Simulation summary

An Ir-on-Ga substitution (Ir_{Ga}) in zincblende GaP (space group F-43m, no. 216) (lowest-energy structure taken separately for each charge) was studied in HSE06 hybrid DFT (remark: the spin is unsure; not checked against measurements), where its relaxation volume (charge -1, Fermi level at the valence band top) equals -3.2 Å³, its relaxation volume (charge -1, Fermi level at the conduction band bottom) equals 0.0 Å³, its slope of the formation energy with tensile biaxial strain in the (001) plane (charge -1, Fermi level at the valence band top) equals 20 meV/% and its slope of the formation energy with tensile strain under uniaxial stress along [110] (charge -1, Fermi level at the valence band top) equals 10 meV/%.
interstitial H in amorphous In-Ga-Sn-Zn oxide (In:Ga:Sn:Zn = 2:1:1:2) (realization no. 2 of the 145-atom cell, electron chemical potential at the CBM, atomic reference ½H2) was studied in HSE06 hybrid DFT (remark: a learned potential made the glass; the activation energy is too high, to judge by measurements on In-Ga-Zn oxides), where its lowest formation energy plus long-range migration barrier (charge +1) equals 0.24 eV.
A Ga atom (neighbours O at 1.83, 1.88 and 1.90 Å; H at 1.56 Å; nearest metal Zn at 3.03 Å; 1.56 Å from the defect) at interstitial H (charge -1; as H on metal; nearest metals Ga at 1.6 Å, Zn at 2.1 Å, Ga at 2.9 Å, Zn at 3.0 Å and Zn at 3.3 Å) in a-GaZnO (Ga:Zn = 1:1) was studied in LAK ΔSCF on r2SCAN geometries (remark: not checked against measurements; a learned potential made the glass; usually not the lowest form at this charge; without the cell's charged background, about 0.2 eV higher per unit of positive charge), where its core-level Ga 2p binding-energy shift (relative to its element's mean in the defect-free film) equals -0.30 eV.
Within PBE0-D3(BJ)/SMD//B3LYP-D4, OH⁻-induced splitting of Cd(OH)(H2O)2-SeH (CdSe model cluster) at its Cd–Se bond under aqueous conditions (3 more waters included explicitly, 1 mol dm⁻³ etchant, proceeds by hydrolysis) (remark: this method missed its lab check; includes the metal's uptake of water; the metal may hold too few waters) is found to have a Gibbs energy of the reactant complex relative to the separated reactants (25 °C) of -23.7 kJ/mol, a Gibbs energy of the transition state relative to the separated reactants (Cd-Se breaks, 25 °C) of 38.4 kJ/mol and a Gibbs energy of the product complex relative to the separated reactants (25 °C) of 24.4 kJ/mol.